First-principles data

A substitutional Mg impurity at the B site neighboring a substitutional Be impurity at the B site (Mg<sub>B</sub>–Be<sub>B</sub>) in c-BN (charge -1, spin 1/2, about Cs symmetry, nucleus: B with 4 N at 1.49 to 1.58 Å, 1.49 Å from the atom with the most spin, mean of 2 alike) was studied in r²SCAN on HSE06 geometries, where its ¹¹B quadrupolar coupling constant C<sub>Q</sub> equals -0.45 MHz and its local spin population from Voronoi analysis equals -0.008 electrons.